Task: estimate the r2SCAN meta-GGA result for ilmenite-type lithium niobate (R3̄).
Answer: computed lowest direct bandgap 4.355 eV
Measurements on LiNbO3 (R3c) find a smallest direct gap of 3.9 eV (single crystal, 298 K, direct transition).

Q: What does GGA-PBEsol give for rock-salt InN (Fm-3m) (on the lattice of ZrN)?
A: The computed lowest direct bandgap is 1.467 eV.
Experimentally, unstrained InN (P63mc) has a band gap of 0.7 eV (approximate).

Task: estimate the GGA-PBEsol result for HfGe2SiO8 (C2/m).
Answer: computed lowest direct bandgap 2.354 eV

Q: What does HSE06@PBE give for zinc-blende cadmium telluride?
A: The computed lowest direct bandgap is 1.368 eV.
Experiment gives CdTe (F-43m) a band gap of 1.45 eV (cubic).